First-principles data

* cubic Mg$_2$RuH$_6$ [Fm-3m], -2% uniaxial strain along [111]: PBEsol computed VBM–CBM gap 3.0 eV
* trigonal CoNi$_4$Al$_5$ [P3m1], -2.4% biaxial strain in the (0001) plane: HSE06 computed VBM–CBM gap 0.0 eV
* rhombohedral BaAgAl$_2$ [R-3m], on the lattice of BaAgZn2: MS-PBEl computed VBM–CBM gap 0.0 eV
* tetragonal BaNb$_5$O$_8$ [P4/m]: PBEsol computed VBM–CBM gap 0.0 eV
* monoclinic Mg$_4$La$_4$N$_4$SO$_3$ [Cm], +1.5% biaxial strain in the (001) plane: PBEsol0 computed VBM–CBM gap 2.4 eV
* monoclinic C$_2$H$_4$O$_2$SSe [Pc], -2% uniaxial strain along [010]: r2SCAN+D3(BJ) computed VBM–CBM gap 3.3 eV
* monoclinic Mn$_7$Al$_2$O$_6$ [C2/m]: PBEsol+DMFT computed VBM–CBM gap 0.0 eV
* In4GaAs3Sb2 [Imm2]: BEEF-vdW computed VBM–CBM gap 0.0 eV
* tetragonal ordered W$_{0.75}$Mo$_{0.25}$O$_3$ [I4mm]: TASK computed VBM–CBM gap 1.0 eV
* alpha-tetrathiafulvalene (C6H4S4) [P21/c]: r2SCAN+D4 computed VBM–CBM gap 1.4 eV
* orthorhombic SO$_2$ (sulfur(IV) oxide) [Aea2]: HSE06+D3(BJ) computed VBM–CBM gap 4.2 eV
* Co2B [I4/mcm], spins ferromagnetic: N12 computed VBM–CBM gap 0.0 eV; vs observed: Co2B (I4/mcm): band gap = 0 eV (a metal, no gap)
* tetragonal Sc$_2$YAlN$_4$ [P4mm]: r2SCAN0 computed VBM–CBM gap 2.0 eV
* Zn4SSe2Te [R3m]: PBEsol computed VBM–CBM gap 0.4 eV
* orthorhombic MoCu [Pmma]: HSE06 computed VBM–CBM gap 0.0 eV
* Lu6O6SeS2 [P-31m]: r2SCAN50 computed VBM–CBM gap 6.3 eV